Calculated properties

MgHg3Se4 (I-42m), Ga substituting for Hg (site 1 of 2), 1 in 12 by PET-OMAD-S (machine-learned potential) => substitution energy E_sub -0.70 eV
TaRhZn2 (Cmm2) by HSE06 => volume 15.0 Å^3/atom